First-principles data

At the r²SCAN+rVV10 level, the reaction Mo(cht)(CO)3 → C10H7MoO3* + H* (by C-H scission; Mo(cht)(CO)3 = tricarbonyl(cycloheptatriene)molybdenum) at a full inhibitor layer of (dimethylamino)trimethylsilane (bound by SiMe3(NMe2) → SiC5H14N* + ½ H2; 2.0 per nm²), less one molecule per cell, on bare W(110) surface (slab cell with a surface area of 1.48 nm²) (remark: an unconfirmed saddle; other bonds change too) shows a reacting C-H distance at the transition state of 1.51 Å, a reacting H-W distance at the transition state of 1.82 Å and a reacting C-W distance at the transition state of 2.25 Å. At the HSE06 + Boltzmann transport with a constant mean free path level, BaMg2Si2 [I4/mmm] (crystal structure from r2SCAN) (remark: the same calculation in r2SCAN missed its lab check) shows an apparent carrier density from the size of the mean Hall coefficient at 295 K of 0.318 ×10²² cm⁻³ and a Hall mobility at 295 K per nm of mean free path of 2.67 cm²/(V s). According to r²SCAN+rVV10, the reaction SiH4(g) → SiH3* + H* (dissociative adsorption; SiH3 goes to the N atom and H to the In atom) at two bonded surface atoms (bare In and bare N) on clean InN(10-10) (1.61 nm² cell) (remark: not checked against measurements) has an adsorption energy before reaction (negative if bound) of -0.47 eV and a reaction energy (from the separated reactants to the product) of -2.64 eV. At the PBE0-D3(BJ)/SMD//B3LYP-D4 with 12 explicit outer waters level, the complexation reaction [WO4]²⁻ + C4H6O6 = [WO2(C4H3O6)(OH)(H2O)]²⁻ in water (ligand, in any protonation state: L-tartrate) (remark: not checked against measurements, and ωB97M-V/SMD's mean absolute error on binding constants is 1.8 log units) shows a log10 of the equilibrium constant at 25 °C of 6.2. At the PBEsol level, tetragonal (P42/nmc) Hf0.5Zr0.5O2 with Cd on 6.25% of the cation sites and compensating vacancies on 3.12% of the O sites (stress-free, one quasi-random Hf15Zr15Cd2O62 cell) (remark: the same calculation in r2SCAN+rVV10 missed its lab check; the tetragonal cell is distorted, and is tetragonal only on average) shows an energy relative to the polar Pca21 phase of -5.6 meV per formula unit. At the PBEsol level, the complex formed by a substitutional N impurity and a substitutional Si impurity in alpha-germanium (at the measured lattice, charge +1, C3v symmetry, local vibrational mode: the 3rd highest of 4, shared by the defect's N and Si, 2-fold degenerate) shows a harmonic wavenumber (64-site cell, one k-point) of 308 cm-1. At the HSE06 (partly with r²SCAN force constants) + T-matrix and Boltzmann transport level, vanadium substituting for C in 4H-silicon carbide (1 × 10²⁰ cm⁻³ neutral defects at C k sites of the 4H polytype, 3 unpaired electrons each, off-site V after relaxation (similar to a vacancy–interstitial pair)) (remark: the same calculation in r2SCAN missed its lab check; leaves out scattering by the defect's spin or reorientation; from a small supercell, whose images affect the defect strongly) shows a mean phonon-defect scattering rate from the force-constant change alone (2 THz) of 0.28 ns⁻¹, a mean phonon-defect scattering rate from the force-constant change alone (3 THz) of 1.6 ns⁻¹, a mean phonon-defect scattering rate from the force-constant change alone (4 THz) of 6.0 ns⁻¹, a mean phonon-defect scattering rate from the force-constant change alone (6 THz) of 66 ns⁻¹, a mean phonon-defect scattering rate from the force-constant change alone (8 THz) of 200 ns⁻¹ and a mean phonon-defect scattering rate from the force-constant change alone (12 THz) of 180 ns⁻¹. At the rev-vdW-DF2//r²SCAN+rVV10 level, the reaction O(surface) + F2(g) → 2 F(surface) + 1/2 O2(g) on restructured pre-fluorinated m-ZrO2(-111) carrying F, after O-to-F exchange of 3.0 O nm⁻² at 2 F per O removed (A = 1.33 nm² per surface cell) (remark: not checked against measurements; a rebuilt layer, which a real surface needn't reach) shows a mean reaction energy (from zero up to this coverage) of -4.13 eV. According to r²SCAN+rVV10, polar orthorhombic (Pca21) HfO2 with Mg on 6.25% of the cation sites and Ta on 12.5% of the cation sites (stress-free, one quasi-random Hf26Ta4Mg2O64 cell) has a density of 10.206 g/cm³ and an effective polar phonon frequency of 306 cm-1. At the r2SCAN level, a Ga atom (bonded to 4 O; 2.32 Å from the defect) at an O vacancy holding one H (charge +1; as H on metal; the missing O was bonded to 3 Ga; nearest metals Ga at 1.8 Å, Ga at 2.0 Å, Ga at 2.3 Å, Ga at 3.3 Å and Zn at 3.4 Å) in amorphous oxide of Ga and Zn in the atomic ratio 2:1 (remark: such values missed their lab check; a learned potential made the glass; the sign means little, as η is near 1) shows a quadrupole coupling C_Q of ⁷¹Ga of 27.1 MHz and a field-gradient asymmetry η of 0.94. At the transition-state theory on r²SCAN+rVV10 level, the reaction imidazole → N2C3H3* + H* (by N-H scission, with the H going to the surface's N) on bare TiN(100) surface (cell footprint 1.16 nm², gas pressure set to 10 Pa) (remark: this method missed its lab check on sticking probabilities; its electronic state is in doubt; with estimated vibrations) shows a log10 of the prefactor of the reaction from the adsorbed state in s⁻¹ (250 °C) of 12.5 and a log10 of the rate constant of the reaction from the adsorbed state in s⁻¹ (250 °C) of 5.8. According to rev-vdW-DF2, the surface step CHCHCCH2O* + O* → CHCHCCHO* + OH* on the (10-15) face of ruthenium (remark: not checked against measurements) has a reaction energy (each species adsorbed separately) of -0.02 eV. According to RPBE, pseudomorphic Os on Pd(110) (remark: the same calculation in r2SCAN+rVV10 missed its lab check on wetting; the program warned about an electronic state; the slab's magnetism may be an artefact) has an energy per atom to add monolayer 1 from the unstrained bulk metal (negative if it wets) of 1.81 eV, an energy per atom to add monolayer 2 from the unstrained bulk metal of -0.18 eV, an energy per atom to add monolayer 3 from the unstrained bulk metal of 0.34 eV, a change in surface energy from the first monolayer, against the bulk metal of 2.59 J/m², a binding energy per atom of the first monolayer against free atoms (positive if bound) of 5.79 eV and an energy per atom to bury the first monolayer under the substrate's top layer of -0.82 eV. According to RPBE on rescaled rev-vdW-DF2 geometries, Sb in place of one Rh atom 0.8 Å below the Si-terminated MnP-type RhSi(011) surface (axes b < a < c, Sb relaxes off the site) (remark: the same calculation in rev-vdW-DF2 missed its lab check on pure metals) has a substitution energy (Sb taken from gaseous SbH3 minus 3/2 H2, Rh returned to solid Rh) of 0.66 eV. At the HSE06 on r²SCAN geometries level, an In atom (bonded to 6 O; 3.74 Å from the defect) at an O vacancy holding two H (charge +2; as one H on metal and a hydroxyl; the missing O was bonded to 2 In, 1 Ga and 1 Zn; nearest metals In at 2.0 Å, In at 2.2 Å, Ga at 2.2 Å, Zn at 2.9 Å and Ga at 3.4 Å) in amorphous In-Ga-Zn-O (In:Ga:Zn = 3:1:2) (remark: such values missed their lab check, which had only other elements; a learned potential made the glass) shows a quadrupole coupling C_Q of ¹¹⁵In of 264 MHz. According to PBE0-D3(BJ), the gas-phase reaction Ba(OiPr)2 → BaH(OiPr) + Me2CO (remark: not checked against measurements) has a reaction enthalpy at 298 K of 218.7 kJ/mol and a reaction entropy at 298 K and 1 bar of 181 J/(mol K).